At the DFT-r2SCAN level, a neutral platinum vacancy (V$_{Pt}$) in a sheet of Pt$_3$MnO$_8$ (supercell size: 36 atoms) (remark: not the ground state) shows a calculated max. energy gap near E$_F$ of 1.126 eV and a calculated E$_{gap}$ (HOMO-LUMO) of 0.086 eV.
At the DFT-HSE06 level, a (10$\bar{1}$0) slab of CuTi$_6$Te$_2$ (roughly 12 angstroms thick, using the ordered phase's crystallographic axes) (remark: doubtful: the cells may be in different spin or electronic states, so their differences needn't come from the stated change) shows an average DOS within approximately ±0.2 eV of the Fermi level of 0.757 states/eV per atom.
According to DFT-r2SCAN, hexagonal Cr$_2$W$_3$N$_5$ (P$\bar{6}$m2, No. 187) has an average DOS within approximately ±0.4 eV of the Fermi level of 0.689 states/eV per atom.
According to WC, CsHF2 (C2/m) has a cell volume per atom of 23 A^3/atom.
According to DFT-PBEsol, tetragonal NiNbSi$_2$ (P4/nmm, No. 129) has a second-order elastic constant C$_{13}$ of 126.1 GPa, a second-order elastic constant C$_{33}$ of 275.5 GPa, a second-order elastic constant C$_{44}$ of 146.0 GPa, a maximum site-projected spin moment of 0.138 μ_B, a VRH Poisson's ratio of 0.242 and a speed of sound (longitudinal, polycrystalline) of 7.292 km s⁻¹.
At the DFT-r2SCAN level, LaMnF5 (C2/c) (remark: not the ground state) shows a calculated max. energy gap near E$_F$ of 3.094 eV and a calculated E$_{gap}$ (HOMO-LUMO) of 3.094 eV.
According to DFT-r2SCAN, the (10$\bar{1}$0) face of hexagonal CoTa (P6$_3$/mmc, No. 194) (8.6 Å thin film) has an average DOS within approximately ±0.2 eV of the Fermi level of 1.109 states/eV per atom.
At the DFT-PBEsol level, orthorhombic Al$_5$AuPtLa (Imm2, No. 44) shows a formation enthalpy of -0.7 eV atom⁻¹.
At the r²SCAN+SOC level, a scandium-for-hafnium substitution (Sc$_{Hf}$) (site 1 of 2) in rhombohedral Zr$_2$Hf$_4$C$_5$ (R$\bar{3}$m, No. 166) (1 out of 12) (remark: doubtful: it includes the strain energy of another functional's geometry) shows a substitution energy E$_{sub}$ of -0.3 eV.
According to optB88-vdW, the (11-20) surface of WCo (R-3m) (8.0 Å film) has a net magnetic moment μ of 0.3 μB/atom.
According to DFT-r2SCAN, monoclinic W$_2$Cr$_3$V$_3$ (C2, No. 5) has a volumetric mass density of 10.66 g cm⁻³, an average nearest-neighbor distance of 2.543 Å, a lattice constant a of 5.161 Å, a b-axis length of 8.401 Å, a lattice constant c of 5.152 Å and a β angle of the conventional unit cell of 109.4 degrees.
As measured, undoped BaMoO4 (scheelite, I41/a) has an optical gap of 4.5 eV (powder, ball-milled 5 h at 500 rpm, crystallite size 24 nm, UV-Vis absorption). According to DFT-HSE06, a silicon-for-oxygen substitution (Si$_{O}$) in scheelite-type barium molybdate (I4$_1$/a, No. 88) (1 out of 16) has a calculated max. energy gap near E$_F$ of 2.512 eV and a calculated E$_{gap}$ (HOMO-LUMO) of 1.802 eV.
According to DFT-HSE06, a (11$\bar{2}$0) slab of RhKF$_6$ (thickness ≈ 8 Å, Br substituted for the outermost F) has an electron affinity (EA) of 5.6 eV.
At the WC level, trigonal IrLa$_2$ (P$\bar{3}$m1, No. 164) shows an average DOS within approximately ±0.2 eV of the Fermi level of 0.760 states/eV per atom and an average band velocity magnitude at E$_F$ of 4.012 10⁵ m/s.
At the DFT (LDA) level, tetragonal AgIrRu$_6$ (P4/mmm, No. 123) shows an average DOS within approximately ±0.4 eV of the Fermi level of 1.190 states/eV per atom.
At the MS-PBEl level, the (100) face of orthorhombic Zn$_4$BeSe$_3$Te$_2$ (Imm2, No. 44) (4.0 Å thin film) (remark: doubtful: it includes the strain energy of another functional's geometry) shows a γ$_{surf}$ of 0.2 J/m².
According to r²SCAN+rVV10, a two-dimensional (2D) nanosheet of orthorhombic CoTeI (Pmmn, No. 59) (1 monolayer) has a formation enthalpy of -0.2 eV atom⁻¹.
According to DFT-r2SCAN, a neutral silicon antisite on the manganese site (Si$_{Mn}$) (site 2 of 2) in tetragonal MnNa$_2$SiSe$_4$ (P$\bar{4}$, No. 81) (supercell size: 32 atoms) has a mean outward NN displacement Δr around the defect of 0.151 Å and a largest displacement of a host atom of 0.375 Å.
According to r²SCAN+rVV10, neutral interstitial thallium (Tl$_{i}$) in trigonal AlMnTlF$_6$ (P312, No. 149) (supercell size: 27 atoms) has a total spin magnetic moment of the cell of 16 μ_B and a maximum site-projected spin moment of 4.426 μ_B.
At the DFT (LDA) level, hexagonal Ni$_3$GeTe$_2$ (P6$_3$/mmc, No. 194) shows a cell volume per atom of 17 A^3/atom.
At the DFT (LDA) level, tetragonal CuBaAsS$_4$ (I$\bar{4}$, No. 82) (remark: doubtful: it includes the strain energy of another functional's geometry) shows a formation enthalpy of -0.8 eV atom⁻¹.
According to HISS+SOC, the (11-20) surface of KZrTe2 (R3m) (8.1 Å film) (remark: doubtful: it includes the strain energy of another functional's geometry) has a γ$_{surf}$ of 0.3 J/m².
At the DFT-HSE06 level, a neutral selenium vacancy (V$_{Se}$) (next to 2 Pt and 1 Te) in a sheet of PtTeSe$_4$ (supercell size: 36 atoms) shows a valence band maximum below the vacuum level of 5.4 eV.
At the DFT-r2SCAN level, a tin-for-indium substitution (Sn$_{In}$) in rhombohedral InSrB$_2$O$_6$ (R$\bar{3}$, No. 148) (1 out of 4) shows an average DOS within approximately ±0.4 eV of the Fermi level of 0.431 states/eV per atom.
According to r²SCAN+SOC, the (110) face of tetragonal NbHf$_2$CN$_2$ (I4mm, No. 107) (11.2 Å thin film) (remark: doubtful: it includes the strain energy of another functional's geometry) has a γ$_{surf}$ of 1.6 J/m².
At the DFT-r2SCAN level, a (001) slab of AuRa$_2$O$_3$ (roughly 13 angstroms thick, using the ordered phase's crystallographic axes) shows an average DOS within approximately ±0.2 eV of the Fermi level of 0.070 states/eV per atom.
According to DFT-PBEsol, the (10$\bar{1}$0) face of hexagonal AgCa$_2$ (P$\bar{6}$2m, No. 189) (21.2 Å thin film) has a work function φ of 2.8 eV.
At the PET-MAD-S 1.6 (machine-learned potential) level, Pd2In (Pnma) shows a cell volume per atom of 17 A^3/atom.
According to rev-vdW-DF2, the (001) surface of Si3C (Cmcm) (10.0 Å film) has a work function φ of 4.8 eV.
According to MACE-MPA-0 (machine-learned potential), monoclinic Ga$_3$AlCs$_4$H$_8$ (Cm, No. 8) has a cell volume per atom of 24 A^3/atom.
At the HSE06+D3(BJ) level, a neutral sulfur antisite on the platinum site (S$_{Pt}$) in monoclinic PtVS$_4$ (C2/m, No. 12) (supercell size: 36 atoms) shows an average DOS within approximately ±0.4 eV of the Fermi level of 0.078 states/eV per atom, a DOS spin polarization near E$_F$ of 59.50 %, a total spin magnetic moment of the cell of 6 μ_B and a maximum site-projected spin moment of 1.485 μ_B.
At the HISS level, the (001) face of monoclinic VFrTe$_2$ (C2/c, No. 15) (5.6 Å thin film) shows a calculated band gap E$_g$ of 1.4 eV.